First-principles data

crystal	space group	method	result
ordered PbCd2Se1.5Te1.5	Cm, monoclinic	TASK	calculated smallest direct gap 2.082 eV
Hf3RhMn2Al3	P-62m, hexagonal	GGA-PBEsol	transverse speed of sound in a polycrystal 2.210 km/s; elastic Debye temperature 293.5 K